We ran r²SCAN+rVV10 on MgK2SiTe2Se2 (P-42_1m, tetragonal) and found that its volume is 29.2 Å^3/atom.
We ran r²SCANh on PbCu5MgCa6P5 (Amm2, orthorhombic) (spin-paired calculation) and found that its calculated E_gap is 0.63 eV.
We ran r²SCAN+rVV10 on BiSr4Li2AsTe2 (Pmmn, orthorhombic) and found that its bulk modulus K is 37 GPa.
When zinc hexafluorostannate (R-3, rhombohedral) is calculated with DFT-r2SCAN, the mass density is 4.66 g/cc, the decomposition energy (negative if stable) is -78 meV atom⁻¹ and the cohesive energy per atom is 3.94 eV per atom.
We ran DFT-r2SCAN on AgAc2LiO4 (P2_1, monoclinic) and found that its magnetization M is 0.00 μB per atom.
When GaCa4Ge (P4/mmm, tetragonal) is calculated with DFT-r2SCAN, the volume is 31.8 Å^3/atom.
We ran DFT-r2SCAN on Nb4SrNa3O12(01-12) (R-3c, rhombohedral) and found that its γ_surf is 1.29 J/m^2.
When MoSi2O7 (Ima2) is calculated with r²SCAN+U, the magnetization M is 0.00 μB per atom.
We ran DFT-r2SCAN on Zr8Sc4K3O8N8 (R3m, rhombohedral) and found that its magnetization M is 0.00 μB per atom.
When GeN (P3m1) is calculated with DFT-r2SCAN, the magnetization M is 0.00 μB per atom.
We ran r²SCAN, with the LDA for the positron on Pt3In5 (C2/m) (vacancy: Pt1) and found that its bulk positron lifetime is 205 ps.
When InHg2Ti4C3 (R3m, rhombohedral) is calculated with DFT-r2SCAN, the volume is 14.6 Å^3/atom.
When Co2LaSi2 (P2_1/c, monoclinic) is calculated with DFT-r2SCAN, the shear modulus is 51 GPa and the elastic modulus (E) is 134 GPa.
We ran r²SCAN+rVV10 on HgCu2PbTe4 (I-42m, tetragonal) and found that its bulk modulus K is 49 GPa.
When PtCaSiO5 (P-1, triclinic) is calculated with DFT-r2SCAN, the formation energy from the elements is -2.24 eV per atom.
When Sc2GeSe (P4/nmm) is calculated with DFT-r2SCAN, the bulk modulus K is 79 GPa.